{"formula": "rhombohedral I2 La2 S1", "sg": "R-3m", "xc": "r2SCAN+rVV10", "G [GPa]": 14, "Young modulus [GPa]": 35}
{"formula": "orthorhombic S4 Sn2 Ti1", "sg": "Pbam", "xc": "HSE06", "calculated bandgap energy [eV]": 0.72}